Computed values

According to r2SCAN+rVV10, the reaction [C6H5N]H* + AlH3(NMe3) → [C6H5N]AlH2(NMe3)* + H2 (AlH3(NMe3) = trihydrido(trimethylamine)aluminium) at a full inhibitor layer of aniline (bound by aniline → C6H6N* + ½ H2; 4.5 per nm²) on pristine (100) surface of TiN (slab cell with a surface area of 1.78 nm²) has a Bader charge of the reacting N atom at the transition state of -1.51 e and a Bader charge of the reacting Al atom at the transition state of 2.43 e.
At the rev-vdW-DF2//r2SCAN+rVV10 level, the reaction O-H* + Hf(NMe2)4 → O-Hf(NMe2)3* + HNMe2 (Hf(NMe2)4 = tetrakis(dimethylamido)hafnium) at a full inhibitor layer of (3-aminopropyl)triethoxysilane (bound by APTES + H* → SiC7H18NO2* + C2H6O; 1.7 per nm²) on a-HfO₂ with a surface OH coverage of 6.7 per nm² (slab cell with a surface area of 1.19 nm²) (remark: not checked against measurements; one patch of a glass that a learned potential made) shows a reaction energy (from the separated reactants to the adsorbed products) of 0.30 eV.